First-principles data

Compound, Case, Functional, Remark, Shortest bond from adsorbate H to surface La [Å], Shortest bond from adsorbate H to surface O [Å]
"atomic H adsorbed on hydroxylated hexagonal La2O3(0001), with 10.0 OH per nm²", adsorbate surface density 0.83 × 10¹⁸ m⁻², r2SCAN+rVV10, "a self-trapped state could be lower; distant slab atoms move, so it may depend on the cell's size; one of several forms of this termination; the surface is metastable, as it has a lower form", 2.48, 1.00